DFT-PBEsol gives HfTi3O8 (Immm) (+0.75% uniaxial strain along [010]) a calculated E_g of 1.9 eV.
DFT-PBE gives Ru2RhCo (No. 10) (shear strain of +1.12% between the [100] and [010] directions) a calculated E_g of 0.0 eV.